Computed values

Crystal, Space group, System, Theory, Remark, Result
Pt3Te4, "P-3m1, #164", -, r2SCAN+D4, -, E_form -0.27 eV per atom
GaTaO4, "Cmmm, #65", -, r2SCAN, -, magnetic moment per atom 0.00 Bohr magnetons per atom
Zr5ReOs4, "R-3m, #166", -, r2SCAN, -, intrinsic resistivity at 300 K 3.2 uOhm cm
Zn2Pt3O8, C2/m, (100) surface, r2SCAN, -, valence band maximum below the vacuum level 6.24 eV
CaCo4Sn2Sb10, P1, -, HSE06, -, calculated bandgap 0.28 eV
MnHfO3, R-3, -, r2SCAN+U, -, volume per atom 12.2 A^3/atom
HfGeO4, "I41/a, #88", -, HSE06, -, calculated direct band gap 6.36 eV
CdIn4P4Se, "R3m, #160", -, HSE06, -, calculated direct band gap 1.25 eV
Ti2Nb2CN3, R-3m, spin-orbit: if heavy, r2SCAN, -, "logarithmic average phonon frequency ω_log in r2SCAN, including any spin-orbit correction 26.4 meV; clean-limit λL (r2SCAN, SOC-corrected where applicable) 46 nm; r2SCAN superconducting coherence length in the clean limit, including any spin-orbit correction 24 nm; relative spread of the superconducting gap over the Fermi surface (r2SCAN, with any SOC correction) 41 %; product λ⟨ω²⟩ of EPC constant and mean square phonon frequency in r2SCAN, with any SOC correction 1210 meV²"
CaZr(AsO4)2, "I-4m2, #119", -, HSE06, -, lattice thermal conductivity along the most conductive direction at 300 K from the Boltzmann transport equation with HSE06 10.79 W/mK
Tb6BeI12, "R-3, #148", -, HSE06, 4f levels left out, calculated bandgap 0.89 eV
Ba3PbNiCrRe2O12, "R3m, #160", "double counting: following, bands: r2scan, kelvin: 600", "r2SCAN+DMFT at 600 K, paramagnetic, with an assumed rate for phonons", with mostly assumed scattering, ρ(T = 600 K) calculated within DMFT 339 uOhm cm; DMFT Seebeck coefficient at 600 K -28 μV K⁻¹
Hf3SnO8, "P-43m, #215", -, PBEsol, -, E_form -3.05 eV per atom
langasite-type La3Ga5HfO14, -, -, HSE06, -, calculated bandgap 5.58 eV
PdPo7O16, "C2, #5", -, r2SCAN, -, volume per atom 14.0 A^3/atom
LiSiSe (0001), "P-3m1, #164", -, r2SCAN+rVV10, -, surface energy σ 0.25 J/m^2
Zn2SnN3, "Cmc21, #36", -, "r2SCAN+rVV10, from the Fermi surface", -, average plasma frequency ωp 2.80 eV
PbBi12O20, I23, -, HSE06, -, calculated bandgap 3.26 eV
CaMgN, "R-3m, #166", -, r2SCAN, -, mass density 2.53 g/cm3; decomposition energy (negative if stable) 104 meV per atom; E_coh 3.61 eV per atom; D(EF) 0.09 per eV per atom
ZnBe2O3, "Imm2, #44", temperature: 300, r2SCAN, -, "r2SCAN Boltzmann-transport lattice thermal conductivity κl along the best-conducting direction at 300 K 53.18 W/mK; κL (avg., isotopically pure, 300 K, r2SCAN-BTE) 45.36 W/mK; τ_4ph⁻¹/τ_tot⁻¹ for heat-carrying modes (r2SCAN-BTE, T = 300 K) 3.9 %; phonon mean free path at 50% cumulative lattice thermal conductivity at 300 K (BTE, r2SCAN) 147.1 nm; lattice thermal conductivity κa at 300 K from r2SCAN BTE calculations 37.92 W/mK; lattice contribution to the thermal conductivity along b at 300 K (Boltzmann transport, r2SCAN meta-GGA) 53.18 W/mK"
BiGaO3, Cm, -, r2SCAN, -, calculated direct band gap 3.45 eV
CuGe3Si, "P-3m1, #164", "gap: HSE06, wavelength: 365, period: 100, width: 27, height: 150", "r2SCAN, with independent particles", -, film refractive index at 365 nm 3.85; 365 nm k value of the film 2.32
VB, "I41/amd, #141", spin-orbit: if heavy, isotropic Eliashberg theory in r2SCAN, -, superconducting critical temperature Tc from the isotropic Eliashberg equations 0.0 K
CdMoSeO6, "P21212, #18", -, DD-r2SCANH with spin-orbit coupling, -, calculated bandgap 5.26 eV